Computed values

Crystal; Space group; Case; Method; Remark; Result
orthorhombic Cs3RbOI2; Immm; +2% (001) biaxial strain, out-of-plane dimension fixed; PET-OMat-S (machine-learned potential); -; "energy relative to the unstrained cell 2.598 meV/atom; mean in-plane stress, positive in tension 0.418 GPa"
K2MnCl4Br2; I4/mmm; +2.4% uniaxial strain along [001]; N12; doubtful; hole mass (harmonic mean over directions) 1.533 m_e
tetragonal Ti3WRu3Co; P4mm; -; MS-B86bl; -; "density of states within about 0.2 eV of the Fermi level 0.388 states/eV per atom; spin polarisation near the Fermi level 14.20 %; largest spin moment on one atom 1.648 μB"
tetragonal MoPt4Ni3; I4/mmm; external pressure of 1.5 GPa; r2SCAN; -; "lattice constant a 3.831 Å; lattice constant c 14.71 Å; density 16.19 g/cm³; mean distance to the nearest neighbour 2.630 Å; shortest distance from Pt to its first shell of neighbours 2.617 Å; longest distance from Pt to its first shell of neighbours 2.709 Å"
rhombohedral MgB2GeO6; R-3; strained +3% in shear between [1-100] and [0001]; PBEsol; -; mean electron effective mass 1.06 electron masses
hexagonal MoSe2; P-6m2; external pressure of 1.5 GPa; GFN1-xTB (tight binding); doubtful: it relaxed to a cell whose proportions differ from the given one's by over 8%; volume 21.1 Å³ per atom
trigonal HfTi2Te6; P-31c; -; HSE06+D3(BJ); -; calculated band gap 0.00 eV
tetragonal Cd3MgS3Se; P4/mmm; -; SOGGA; -; density of states within about 0.2 eV of the Fermi level 0.109 states/eV per atom
orthorhombic Zr2TaNbGe2; Immm; -2.4% (001) biaxial strain; r2SCAN; doubtful: the average over energy may be far from the value at the Fermi level itself, and can even change the other way; density of states within about 0.2 eV of the Fermi level 0.424 states/eV per atom
monoclinic NiB2O4; C2/c; parallel magnetic moments; WC; -; net magnetic moment 0.29 μB per atom
rhombohedral Hf5Ga2C3; R-3m; -1.6% (10-10) biaxial strain; r2SCAN; -; strain normal to the (10-10) plane 0.792 %
monoclinic PbGe2Se3; P21/m; using the PbSn2Se3 cell parameters; M06-SX; -; calculated smallest direct gap 0.731 eV